Computed values

* MgZnSSe in R3m, at 1 GPa: MACE-MPA-0 (machine-learned potential) average volume per atom 23.2 Å³ per atom
* RbCrS2 in R3m, +1% biaxial strain in the (10-10) plane: r²SCAN average volume per atom 22.0 Å³ per atom
* In$_2$Ga$_2$P$_3$As in R3m: PBEsol average volume per atom 23.4 Å³ per atom
* TaCoAl$_5$ in P4/mmm: EAM (force field) (remark: doubtful: it relaxed to a cell whose proportions differ from the given one's by over 8%) average volume per atom 16.9 Å³ per atom